With PBEsol ΔSCF on r²SCAN+rVV10 geometries, we obtain for an O atom (bonded to C; one of 3 alike) of intact adsorbed Co(CO)3(NO) on adsorbate-free Cu(111) (at a coverage of 1.14/nm²) (remark: its lab check passed, but had no case like this) an O 1s core-level binding energy relative to EF (calibrated against one experimental peak) of 532.39 eV.

Calculations on one CO molecule in amorphous GeS2 (at one cell's lowest site, centred 2.98 Å from the nearest atom of the undisturbed glass, closest contact C to Ge 2.40 Å) with r²SCAN on r²SCAN+rVV10 geometries (remark: not checked against measurements; a learned potential made the glass) yield a solution energy E_sol (gas-phase reference, negative = bound) of -0.08 eV.

With LC-ωPBE-D3(BJ)/SMD//B3LYP-D4 with no outer waters, we obtain for the aqueous conversion of [Fe(C2H7NO)2(H2O)2]²⁺ (octahedral, quintet, ligand bound by 2 alcohol OH and 2 amine N, protonated at coordinated alcohol O ×2) to [Fe(C2H7NO)2(H2O)3]²⁺ (octahedral, quintet, ligand bound by 1 alcohol OH and 2 amine N, protonated at alcohol O and coordinated alcohol O) (balanced by liquid water; ligand, in any protonation state: ethanolamine) (remark: not checked against measurements) a standard free energy change ΔG° at 25 °C of 22.9 kJ mol⁻¹.

Calculations on thermal ALD of ZrSi2 on Si-terminated ZrSi2(021) (axes c < a < b) from ZrBr4, then SiH3Cl (doses: 10 Pa for 2 s then 100 Pa for 10 s, with 5 s purges) with a mean-field microkinetic model on RPBE//rev-vdW-DF2 (worse than guessing on published processes) (remark: this model missed its lab check; some by-products' volatility is assumed; no growth of ZrSi2; that may be false, as this functional puts deposition too far uphill) yield a net growth per cycle (GPC) of Si at 100 °C of 0.00 atoms/nm², a net growth per cycle (GPC) of Zr at 100 °C of 0.00 atoms/nm², a net growth per cycle (GPC) of Si at 200 °C of 0.00 atoms/nm², a net growth per cycle (GPC) of Zr at 200 °C of 0.00 atoms/nm², a net growth per cycle (GPC) of Si at 300 °C of 0.00 atoms/nm² and a net growth per cycle (GPC) of Zr at 300 °C of 0.00 atoms/nm².

Calculations on a Ga atom (neighbours O at 1.79, 1.82 and 1.84 Å; H at 1.63 Å; nearest metal In at 3.06 Å; 1.63 Å from the defect) at interstitial H (charge -1; as H on metal; nearest metals Ga at 1.6 Å, In at 1.9 Å, Ga at 2.9 Å, Ga at 3.3 Å and In at 3.6 Å) in amorphous oxide of In and Ga in the atomic ratio 1:2 with LAK on r²SCAN geometries (remark: such values missed their lab check; a learned potential made the glass; usually not the lowest form at this charge) yield a quadrupole interaction constant C_Q of the ⁷¹Ga nucleus of 15.7 MHz and an electric field gradient asymmetry parameter of 0.27.

With r²SCAN+rVV10, we obtain for a shorted capacitor of wurtzite Al0.75Y0.25N (0001) between Hf(0001) electrodes (8 cation planes thick, ordered alloy with zigzag chains of the rarer cation, hcp Hf strained to fit the film, single domain) (remark: not checked against measurements) a min. principal electrode strain for lattice matching to the film (tensile > 0) of 1.0 % and a maximum principal strain of the electrode matched to the film (tensile positive) of 5.0 %.

Calculations on adsorbed NO on clean GaAs(110) (molecular adsorption, coverage 0.74 nm⁻²) with RPBE-D3//r²SCAN+rVV10 (remark: the same calculation in r2SCAN+rVV10 missed its lab check) yield an adsorption energy, defined as E(adsorbate/surface) − E(surface) − E(free adsorbate) of -0.41 eV.

With r2SCAN meta-GGA, we obtain for an O atom (neighbours Zn at 1.90 Å (which has 4 O), Zn at 1.95 Å (4 O), Zn at 1.96 Å (4 O), In at 2.16 Å (6 O); 2.7 Å from the defect) at an O vacancy holding one H (charge -1; as H on metal; the missing O was bonded to 2 In, 1 Ga and 1 Zn; nearest metals In at 1.8 Å, In at 2.2 Å, Ga at 2.4 Å, Zn at 2.8 Å and Zn at 3.4 Å) in amorphous In-Ga-Zn-O (In:Ga:Zn = 2:1:3) (remark: such values missed their lab check; a learned potential made the glass; it may ionize in a larger cell; metals trap two of the electrons, and in HSE06 such forms are almost never as stable as charge +1; includes a lasting rearrangement of the glass) a C_Q(¹⁷O) of 1.45 MHz and an electric field gradient asymmetry parameter of 0.48.

With HSE06 hybrid DFT, we obtain for Mg on Si's site next to a vacancy of O in α-quartz SiO2 (P3221) (net spin 0 μB at charge 0 and 1 μB at charge -1, in a metastable form at charge -1) (remark: such energies were too low in their lab check) a vertical optical ionization energy, electron to the conduction band, initial charge state -1 of 5.26 eV and a vertical emission energy for recombination of a valence band hole with the defect in charge state -1 of 2.56 eV.

With HSE06 on r²SCAN geometries, we obtain for an O atom (neighbours Ga at 1.81 Å (which has 4 O), Ga at 1.86 Å (3 O), Zn at 1.98 Å (4 O); 3.56 Å from the defect) at an O vacancy holding one H (charge 0; as H on metal; the missing O was bonded to 1 Ga and 3 Zn; nearest metals Zn at 1.6 Å, Ga at 1.9 Å, Zn at 2.3 Å, Zn at 2.3 Å and Ga at 3.2 Å) in amorphous oxide of Ga and Zn in the atomic ratio 1:5 (remark: a learned potential made the glass; it may ionize in a larger cell; this form is never the stable one in HSE06) a s-channel spin population in the atom's projector augmented-wave sphere of 0.008 electrons and a l = 1 projected spin population in the atom's PAW augmentation sphere of 0.048 electrons.

Calculations on Mn on Ga's site next to Zn on Ga's site in wurtzite GaN (P63mc) (charge +1, spin 1, about Cs symmetry, nucleus: Zn with 4 N at 1.99 to 2.18 Å, part of the defect, 3.24 Å from the atom with the most spin) with HSE06 hybrid DFT yield a ⁶⁷Zn quadrupolar coupling constant CQ of 30.7 MHz, an asymmetry parameter η of 0.09, a Voronoi spin population of the atom of 0.004 electrons, a net s-electron spin within the atom's projector augmented-wave sphere of 0.002 electrons, a local p-channel spin population (PAW-sphere projection) of 0.003 electrons and a d-projected spin magnetization within the atom's PAW sphere of -0.002 electrons.

With HSE06 ΔSCF on r²SCAN geometries, we obtain for a hydroxyl's O at interstitial H (charge +1) in amorphous In-Ga oxide (In:Ga = 1:5) (remark: a learned potential made the glass; without the cell's charged background, about 0.2 eV higher per unit of positive charge; some sites include a lasting rearrangement of the glass) an O 1s ⟨ΔEb⟩ over 32 sites (zero at the mean O binding energy of the film without defects) of 1.31 eV, an O 1s core-level binding energy shift relative to the O average in the defect-free film (minimum over 32 sites) of 0.16 eV, a highest O 1s core-level shift among 32 sites, relative to the mean O 1s binding energy of the defect-free film of 2.01 eV, an O 1s core-level shift (CLS) averaged over the 14 sites with 2 Ga as bonded neighbours and referenced to the mean O binding energy in the defect-free film of 1.46 eV, an O 1s core-level binding energy shift relative to the O average in the defect-free film, averaged over the 5 sites bonded to 2 In and 1 Ga of 1.36 eV and an O 1s core-level binding energy shift relative to the O average in the defect-free film, averaged over the 9 sites bonded to 1 In and 1 Ga of 1.01 eV.

With HSE06 on r²SCAN geometries, we obtain for an O atom (bonded to 2 In and 2 Zn; 3.31 Å from the defect) at interstitial H (charge -1; as a hydroxyl; nearest metals Zn at 2.4 Å, Zn at 2.5 Å, Zn at 2.7 Å, Zn at 2.8 Å and In at 2.8 Å) in amorphous oxide of In and Zn in the atomic ratio 1:5 (remark: such values missed their lab check; a learned potential made the glass; it may ionize in a larger cell; metals trap two of the electrons, and in HSE06 such forms are almost never as stable as charge +1; includes a lasting rearrangement of the glass) a C_Q(¹⁷O) of 1.88 MHz.

Calculations on Br on F's site in orthorhombic YF3 (Pnma) (on the 4c site with 3 Y + 8 F neighbours at a mean 2.63 Å) with r2SCAN meta-GGA yield a Q_Bader(Br), q = +4 of 1.54 e, a Q_Bader(Br), q = +2 of 0.50 e, a Q_Bader(Br), q = +1 of -0.03 e, a Q_Bader(Br), q = 0 of -0.60 e, a Q_Bader(Br), q = -3 of -0.64 e and a Q_Bader(Br), q = -4 of -0.65 e.

Calculations on one Ar atom in glassy As₂Se₃ with r²SCAN+rVV10 (remark: not checked against measurements; a learned potential made the glass; in some cells one of the path's saddles is unconfirmed, so the barrier may be too low, or a lower path may be missing, or the top is approximate, as no saddle converged) yield a median permeation activation energy EP (5 cells, maximum along the most favorable pathway through the glass, measured from the free gas) of 0.99 eV, a permeation barrier height ΔE‡ + ΔZPE (highest point of the easiest path through the glass minus the free gas, median of 5 cells) of 1.01 eV, a median Ea for diffusion (highest transition state on the easiest route through the glass vs. the most stable site, n = 5 cells) of 1.07 eV and an E_diff incl. ZPE (top of easiest path through the glass vs. lowest site, median of 5 cells) of 1.07 eV.

With RPBE//rev-vdW-DF2, we obtain for the reaction Al(N(CH3)2)2I* → Al(N(CH3)2)2* + I* on Al-terminated D023-ZrAl3(110) (remark: this method puts whole depositions too far uphill) a reaction energy with each species adsorbed separately of -0.32 eV.

With r²SCAN+rVV10//rev-vdW-DF2, we obtain for N₂H₄* → 2 NH₂* on acac-precovered Rh(211) (1.7 acac/nm²) (1.78 nm² cell, acac: acetylacetonate) (remark: not checked against measurements; the slab's lower magnetic state isn't used) a reaction energy with each species adsorbed separately of -2.01 eV.

With rev-vdW-DF2 on r²SCAN+rVV10 geometries, we obtain for the reaction Mg-O + H2 → Mg-H + H-O of one molecule with one Mg-O bond in glassy MgSiO₃ (for one 2.01 Å bond chosen for a low-energy transition state, attacked Mg bonded to 4 O, leaving O bonded to 1 Si and 3 Mg at 88°, 91° and 122° to that bond) (remark: barely checked against measurements; a learned potential made the glass; other bonds change too; probably about 0.2 eV too low, to judge by coupled cluster on molecules; the search is unsure in glasses with a metal; a higher saddle may lie on the way) an Ea (from the molecule's lowest state next to the bond) of 0.83 eV.

Calculations on SiH₃/IrSi(011) (b < a < c setting, Si-terminated) with 5.7 F/nm² preadsorbed (surface cell area 1.57 nm²) with optB88-vdW//rev-vdW-DF2 (remark: the same calculation in rev-vdW-DF2 missed its lab check on clean surfaces; the surface itself rearranges; the layer rearranges into a lower form than its reference; an adsorbed state may be short-lived) yield an E_form using SiH₄ gas and H₂ gas as references of -1.43 eV.

With r²SCAN+rVV10, we obtain for one H2 molecule in glassy Y₂O₃ (at the minimum-energy site of one simulation cell, centre 2.28 Å from the closest atom of the guest-free glass, closest contact H···O = 2.05 Å) (remark: not checked against measurements; a learned potential made the glass; for the intact gas, which may also react with the glass) a solution energy E_sol (gas-phase reference, negative = bound) of 0.08 eV and a ΔZPE of dissolution of 0.16 eV.

With r2SCAN meta-GGA, we obtain for an O atom (bonded to 3 In and 1 Zn; to 2 In and 1 Zn without the defect; 3.32 Å from the defect) at interstitial H (charge -1; as H on metal; nearest metals In at 1.8 Å, In at 1.9 Å, Zn at 2.6 Å, In at 3.2 Å and Zn at 3.5 Å) in amorphous oxide of In and Zn in the atomic ratio 2:1 (remark: not checked against measurements; a learned potential made the glass; usually not the lowest form at this charge; without the cell's charged background, about 0.2 eV higher per unit of positive charge; with the core hole its sign may differ) an O 1s BE shift (initial state only) vs. mean O BE of the defect-free film of -0.10 eV and an initial-state O 1s core-level binding energy shift relative to the same atom in the defect-free structure of 0.24 eV.

With r²SCAN on HSE06 geometries, we obtain for Cd_C in cubic diamond (C) (charge state -1, total spin 1/2, approximate point group C3v) a total carbon spin population of 0.89 electrons and a total cadmium spin population of 0.12 electrons.

Calculations on Ni_Zr in m-ZrO₂ (charge 0, spin 1, about C1 symmetry, nucleus: Zr with 7 O at 2.05 to 2.28 Å, 3.87 Å from the atom with the most spin) with PBEsol on HSE06 geometries (remark: a lower, rearranged state exists; not a gapped ground state in this method) yield a Voronoi spin population of the atom of -0.009 electrons.

Calculations on the band of the O-H stretch of hydrogen-bonded OH bonded to Ga and In (one mode per cell) at the reacting site after the step O-H* + AlMe3 → O-AlMe2* + CH4 on a-InGaZnO₄ with 6.9 surface OH sites per nm² (cell area 1.2 nm²) with r²SCAN+rVV10 (remark: not checked against measurements; one small patch, and a learned potential made the glass; the product may have lower forms) yield an infrared intensity per cell for polarization perpendicular to the surface of 9.8 km/mol.